hexagonal Mg6AuBi2(10-10) (#189) (13.2 Å thick layer) was studied in hybrid DFT (HSE06), where its density of states N(E) averaged over approximately E_F ± 0.2 eV equals 0.114 states/eV per atom.
orthorhombic Y3C(010) (#71) (9.9 Å thick layer) was studied in DFT-PBEsol, where its density of states N(E) averaged over approximately E_F ± 0.2 eV equals 1.089 states/eV per atom.
monoclinic PbO2 (#12) was studied in DFT (LDA), where its density of states N(E) averaged over approximately E_F ± 0.2 eV equals 0.125 states/eV per atom.
Within DFT (r2SCAN), rhombohedral TaMo6(0001) (#166) (12.7 Å thick layer) is found to have a density of states N(E) averaged over approximately E_F ± 0.2 eV of 0.895 states/eV per atom.
Within hybrid DFT (HSE06), orthorhombic PdNiTe(010) (#62) (7.5 Å thick layer) is found to have a density of states N(E) averaged over approximately E_F ± 0.2 eV of 0.423 states/eV per atom.
tetragonal Nb8Ru(101) (#139) (9.2 Å thick layer) was studied in DFT-PBEsol, where its density of states N(E) averaged over approximately E_F ± 0.2 eV equals 1.022 states/eV per atom.
tetragonal AgCu(100) (#129) (4.3 Å thick layer) was studied in r2SCAN+SOC, where its density of states N(E) averaged over approximately E_F ± 0.2 eV equals 0.251 states/eV per atom.
orthorhombic ScIrGa2(110) (#63) (7.7 Å thick layer) was studied in rMS-RPBEl, where its density of states N(E) averaged over approximately E_F ± 0.2 eV equals 0.596 states/eV per atom.
Within DFT-PBEsol, the (100) surface of TiNbO4 (Pmma) (5.8 Å film) is found to have a density of states N(E) averaged over approximately E_F ± 0.2 eV of 0.414 states/eV per atom, an electron spin polarization in an energy window around E_F of 31.88 % and a maximum atom-resolved spin moment of 0.159 Bohr magnetons.
The (100) surface of TaWO4 (Pmn21) (4.1 Å film) was studied in DFT (LDA), where its density of states N(E) averaged over approximately E_F ± 0.2 eV equals 0.251 states/eV per atom.
monoclinic Ca2Pd6Sb(100) (#12) (19.0 Å thick layer) was studied in DFT (r2SCAN), where its density of states N(E) averaged over approximately E_F ± 0.2 eV equals 0.442 states/eV per atom.
GdPd2In (Fm-3m) was studied in hybrid DFT (HSE06), where its density of states N(E) averaged over approximately E_F ± 0.2 eV equals 0.461 states/eV per atom, its electron spin polarization in an energy window around E_F equals -5.07 % and its maximum atom-resolved spin moment equals 7.116 Bohr magnetons.
Within DFT (r2SCAN), hexagonal TiPtGa(11-20) (#194) (6.5 Å thick layer) is found to have a density of states N(E) averaged over approximately E_F ± 0.2 eV of 0.930 states/eV per atom.
Within DFT-PBEsol, tetragonal Sc4ZrRh5(110) (#123) (9.0 Å thick layer) is found to have a density of states N(E) averaged over approximately E_F ± 0.2 eV of 0.618 states/eV per atom.
Within DFT (r2SCAN), a (11-20)-oriented slab of BaPdP (ca. 8 Å thick, in the ordered crystal's own setting) is found to have a density of states N(E) averaged over approximately E_F ± 0.2 eV of 0.723 states/eV per atom.
Within HSE06+D3(BJ), tetragonal V2Se (#129) is found to have a density of states N(E) averaged over approximately E_F ± 0.2 eV of 0.541 states/eV per atom.